formula & system & theory & remark & E$_t$ − E$_v$ (0/-2), a-In$_2$O$_3$ [eV] & separation between the amorphous In$_2$O$_3$ conduction-band edge and the 0/-2 trap level, E$_C$ − E$_t$ [eV] & E$_t$ − E$_v$ (0/-2), a-HfO$_2$ [eV] & separation between the amorphous HfO$_2$ conduction-band edge and the 0/-2 trap level, E$_C$ − E$_t$ [eV] \\
\hline
interstitial O near the a-HfO$_2$/a-In$_2$O$_3$ interface & in In$_2$O$_3$ (amorphous), d = 1.0 Å from interface 1, bonded neighbours 1 Hf + 2 In and 2 Hf + 2 In in charge states +2 and -2, respectively & hybrid DFT (HSE06) & one site in one model; the glass itself may hold the carrier; the defect moves or rebonds away from this site; not converged with the cell's size; its depth differs with its charge; this method missed its lab check & 1.72 & 0.31 & 2.00 & 3.55 \\